DFT results

Crystal & Symmetry & Functional & Shear modulus of elasticity [GPa] & Young's modulus [GPa] & Poisson ratio (ν) & Crystal density [g/cm^3] & Bulk modulus [GPa] & Elastic anisotropy (universal index) \\
\hline
Sr$_2$Ca$_2$Mg & I4/mmm, #139 & r2SCAN & 7.3 & 19.1 & 0.31 & 2.14 & 16.9 & 9.9 \\
CrMnAs & P4/nmm & r2SCAN & 38.5 & 98.3 & 0.28 & 6.25 & 71.2 & 0.38 \\
CsK$_2$PdF$_5$ & P4/mbm, #127 & r2SCAN & 16.2 & 41.6 & 0.28 & 4.12 & 31.4 & 0.12 \\
SrCa$_3$Ni & Pm-3m, #221 & r2SCAN & 13.8 & 34.8 & 0.26 & 2.44 & 24.1 & 0.05 \\
Y$_3$RuN & Cmcm, #63 & r2SCAN & 41.1 & 109 & 0.32 & 6.30 & 102 & 1.0 \\
C$_{25}$H$_{25}$BrO$_5$ & P1, #1 & r2SCAN+rVV10 & 4.0 & 10.6 & 0.33 & 1.47 & 9.2 & 2.4 \\
Co$_4$Al & I4/m, #87 & r2SCAN & 70.8 & 188 & 0.33 & 7.69 & 183 & 5.3 \\
Sr$_2$CaIn$_2$Sb$_4$ & C2/m, #12 & r2SCAN+rVV10 & 16.3 & 42.6 & 0.31 & 5.37 & 36.0 & 0.35 \\
Mn$_3$FeS$_6$ & R-3, #148 & r2SCAN & 36.7 & 90.1 & 0.23 & 3.88 & 55.0 & 0.15 \\
BaMg$_2$MnSe$_4$ & Cmcm, #63 & r2SCAN+rVV10 & 21.1 & 55.9 & 0.32 & 4.74 & 51.9 & 2.2 \\
Cu$_2$GeSe$_4$ & I-42m, #121 & r2SCAN & 11.5 & 31.6 & 0.37 & 5.42 & 37.9 & 2.1 \\
ordered FeCoNiGa$_{0.5}$Al$_{0.5}$ & P-4m2, #115 & r2SCAN & 85.9 & 223 & 0.30 & 7.85 & 181 & 2.3 \\